Calculated properties

compound & space group & theory & result & lab value \\
\hline
LiNaRb3I5 & Imm2 & PBEsol & polycrystalline shear modulus in the Voigt-Reuss-Hill approximation 6.71 GPa; polycrystalline Young's modulus (Hill) 17.29 GPa; highest Γ-point phonon frequency of the simulation cell 275.4 cm-1; E_mix (ref. Rb3Li2I5 and Rb3Na2I5, both Immm) 6.017 meV per atom; ν_VRH 0.289; polycrystalline longitudinal sound velocity 2.388 km s⁻¹ & - \\
Al2SrP2 & P6_3/mmc & PBEsol & polycrystalline shear modulus in the Voigt-Reuss-Hill approximation 44.28 GPa; polycrystalline Young's modulus (Hill) 109.1 GPa; elastic constant C11 130.7 GPa; elastic constant C12 38.72 GPa; elastic constant C13 35.64 GPa; elastic constant C33 128.7 GPa & - \\
HfYN2 & R-3m & PET-OMat-S (machine-learned potential) & polycrystalline shear modulus in the Voigt-Reuss-Hill approximation 144.8 GPa; polycrystalline Young's modulus (Hill) 350.5 GPa; elastic constant C11 386.9 GPa; elastic constant C12 103.3 GPa; elastic constant C13 114.4 GPa; elastic constant C33 377.8 GPa & - \\
MgCd2ZnSSe3 & Pm & PET-OMAD-S (machine-learned potential) & polycrystalline shear modulus in the Voigt-Reuss-Hill approximation 17.68 GPa; polycrystalline Young's modulus (Hill) 47.76 GPa; ν_VRH 0.350; polycrystalline longitudinal sound velocity 4.001 km s⁻¹; v_t (polycrystal) 1.919 km s⁻¹; θ_D from elastic constants 219.1 K & - \\
Al2IBr & C2/m & rVV10 & polycrystalline shear modulus in the Voigt-Reuss-Hill approximation 7.99 GPa; polycrystalline Young's modulus (Hill) 20.70 GPa; ν_VRH 0.296 & - \\
PoGa2Te4 & I4/m & LDA & polycrystalline shear modulus in the Voigt-Reuss-Hill approximation 20.27 GPa; polycrystalline Young's modulus (Hill) 47.98 GPa; elastic constant C11 53.01 GPa; elastic constant C12 4.22 GPa; elastic constant C13 11.94 GPa & - \\
AlNi2Pd & P4/mmm & PET-OMat-S (machine-learned potential) & polycrystalline shear modulus in the Voigt-Reuss-Hill approximation 66.36 GPa; polycrystalline Young's modulus (Hill) 177.2 GPa; elastic constant C11 224.5 GPa; elastic constant C12 171.5 GPa; elastic constant C13 146.8 GPa; elastic constant C33 234.9 GPa & - \\
Co3Au4 & I4/mmm & SevenNet-l3i5 (machine-learned potential) & polycrystalline shear modulus in the Voigt-Reuss-Hill approximation 27.01 GPa; polycrystalline Young's modulus (Hill) 77.16 GPa; elastic constant C11 243.9 GPa; elastic constant C12 122.5 GPa; elastic constant C13 163.4 GPa; elastic constant C33 235.0 GPa & - \\
PbAgBr3 & Pm & MACE-MPA-0 (machine-learned potential) & polycrystalline shear modulus in the Voigt-Reuss-Hill approximation 3.58 GPa; polycrystalline Young's modulus (Hill) 9.97 GPa; ν_VRH 0.394; polycrystalline longitudinal sound velocity 2.067 km s⁻¹; v_t (polycrystal) 0.866 km s⁻¹; θ_D from elastic constants 86.25 K & - \\
TiAs2O6Cl2 & P-3 & rVV10 & polycrystalline shear modulus in the Voigt-Reuss-Hill approximation 14.22 GPa; polycrystalline Young's modulus (Hill) 32.29 GPa; elastic constant C11 55.43 GPa; elastic constant C12 -1.26 GPa; elastic constant C13 5.69 GPa & - \\
Hg3STeSe & Cc & PBEsol & polycrystalline shear modulus in the Voigt-Reuss-Hill approximation 14.34 GPa; polycrystalline Young's modulus (Hill) 39.28 GPa; highest Γ-point phonon frequency of the simulation cell 250.9 cm-1; E_mix (ref. Hg3SSe2 and Hg3STe2, both Cc) 2.704 meV per atom; ν_VRH 0.369; polycrystalline longitudinal sound velocity 2.954 km s⁻¹ & - \\
InGaS2 & R3m & PBEsol & polycrystalline shear modulus in the Voigt-Reuss-Hill approximation 24.16 GPa; polycrystalline Young's modulus (Hill) 62.04 GPa; elastic constant C11 88.60 GPa; elastic constant C12 38.10 GPa; elastic constant C13 25.06 GPa; elastic constant C33 79.54 GPa & - \\
Mg2GeO4 & Imma & PBEsol & polycrystalline shear modulus in the Voigt-Reuss-Hill approximation 91.08 GPa; polycrystalline Young's modulus (Hill) 227.7 GPa; ν_VRH 0.250; polycrystalline longitudinal sound velocity 8.012 km s⁻¹; v_t (polycrystal) 4.625 km s⁻¹ & Mg2GeO4 (olivine structure, Pnma): longitudinal speed of sound = 7.4 km/s (polycrystal, bulk density 3.97 g/cm3), transverse speed of sound = 4.22 km/s (polycrystal, bulk density 3.97 g/cm3); Mg2GeO4 (spinel, Fd-3m): shear modulus = 110 GPa (single crystal, 298 K) \\
PdPt3V2 & Pmm2 & SevenNet-0 (machine-learned potential) & polycrystalline shear modulus in the Voigt-Reuss-Hill approximation 52.23 GPa; polycrystalline Young's modulus (Hill) 145.1 GPa; ν_VRH 0.390; polycrystalline longitudinal sound velocity 4.392 km s⁻¹; v_t (polycrystal) 1.868 km s⁻¹; θ_D from elastic constants 256.8 K & - \\
PbCdC4N4S4 & C2 & SevenNet-l3i5 (machine-learned potential) & polycrystalline shear modulus in the Voigt-Reuss-Hill approximation 2.76 GPa; polycrystalline Young's modulus (Hill) 7.12 GPa; ν_VRH 0.290; polycrystalline longitudinal sound velocity 1.802 km s⁻¹; v_t (polycrystal) 0.981 km s⁻¹; θ_D from elastic constants 114.8 K & - \\
AlTiSc2N & P4/mmm & MACE-MPA-0 (machine-learned potential) & polycrystalline shear modulus in the Voigt-Reuss-Hill approximation 86.12 GPa; polycrystalline Young's modulus (Hill) 206.9 GPa; elastic constant C11 207.7 GPa; elastic constant C12 60.22 GPa; elastic constant C13 71.99 GPa; elastic constant C33 216.5 GPa & - \\